Simulation summary

[Hartree-Fock] monoclinic CaI4Tl2 in C2/m, #12 (remark: doubtful: the cell's symmetry or starting geometry may have kept it from a lower structure): calculated direct band gap = 8.781 eV
[r²SCAN+rVV10] RbNiAsF6 in P3, on the lattice of RbNiSbF6 (remark: doubtful: it relaxed to a cell whose proportions differ from the given one's by over 8%): net magnetic moment μ = 0.22 μB per atom
[MN12-SX] L1₂-ordered AgPd3: DOS within ~0.2 eV of EF = 0.584 states/eV per atom
[MS-B86bl] Ti8NbVCo2 in I4/mmm: DOS within ~0.4 eV of EF = 1.502 states/eV per atom
[PET-OMAD-S (machine-learned potential)] YSc3Pt4Sb4 in P-43m: V/N = 21.5 Å3/atom
[PBEsol] orthorhombic Au3Cu3Hf3TiZr2 in Cmm2, #35 (remark: doubtful: it relaxed to a cell whose proportions differ from the given one's by over 8%): formation energy per atom = -0.35 eV per atom
[B1WC] Sc4S3O4 in Amm2: calculated bandgap energy = 2.69 eV
[MACE-MPA-0+D3(BJ) (machine-learned potential)] AcInS2 in P21/m (remark: doubtful: it relaxed to a cell whose proportions differ from the given one's by over 8%): lowest Γ-point phonon frequency excluding acoustic modes (imaginary reported as negative) = 52.39 1/cm
[HSE06] tetragonal MoZn8 in I4/mmm, #139: calculated bandgap energy = 0.00 eV
[r²SCAN] rhombohedral Al3GaZr2 in R-3m, #166: lowest Γ-point phonon frequency excluding acoustic modes (imaginary reported as negative) = 122.0 1/cm
[HSE06] monoclinic AlGaIn3N5 in Cm, #8: calculated bandgap energy = 1.51 eV
[r²SCAN] orthorhombic Ag2HgS2Se2Sn in Fmm2, #42, (001) in-plane biaxial strain of +2.4%: lowest Γ-point phonon frequency excluding acoustic modes (imaginary reported as negative) = 16.99 1/cm
[r²SCAN] tetragonal Ru2WZn in P4/mmm, #123: V/N = 14.1 Å3/atom
[optPBE-vdW] Zr2Ir in I4/mmm: V/N = 19.6 Å3/atom
[r²SCAN] Zn2NiCu in P4/mmm: formation energy per atom = -0.17 eV per atom
[PBEsol] trigonal AgAl9MoW in P312, #149: DOS within ~0.4 eV of EF = 0.450 states/eV per atom, isotropic shear modulus μ (Hill approximation) = 50.08 GPa, isotropic Young's modulus in the Voigt–Reuss–Hill (VRH) scheme = 133.2 GPa, elastic stiffness coefficient c11 = 171.9 GPa, elastic stiffness coefficient c12 = 126.9 GPa, elastic stiffness coefficient c13 = 79.82 GPa